Calculated properties

Q: What does DFT-PBE give for W2MoSi3Ge3 in C2?
A: The energy relative to the composition-weighted average of W2MoSi6 and W2MoGe6 in their C222 forms is 34.58 meV per atom.